Simulation summary

DFT (PBEsol) predicts that CaKRbH4 (space group I4mm) (+5.4% shear strain between [001] and [100]) has a lowest optical phonon at the zone centre (negative if imaginary) of 64.50 cm⁻¹, a mean electronic relative permittivity of 3.075 and a long-wavelength refractive index (mean over directions) of 1.754.